[QSGW with the vertex] sodium zinc phosphide (NaZnP) [No. 129]: bandgap Eg (QSGW + vertex) = 2.07 eV, smallest direct gap in vertex-corrected quasiparticle self-consistent GW = 2.07 eV
[QSGW with the vertex] lithium strontium phosphide (LiSrP) [No. 194]: bandgap Eg (QSGW + vertex) = 2.54 eV, smallest direct gap in vertex-corrected quasiparticle self-consistent GW = 2.58 eV
[QSGW with the vertex] sodium calcium phosphide (NaCaP) [No. 216]: bandgap Eg (QSGW + vertex) = 3.09 eV, smallest direct gap in vertex-corrected quasiparticle self-consistent GW = 3.19 eV
[QSGW with the vertex] cesium indium chloride (Cs2InCl5) [No. 123]: bandgap Eg (QSGW + vertex) = 6.35 eV, smallest direct gap in vertex-corrected quasiparticle self-consistent GW = 6.35 eV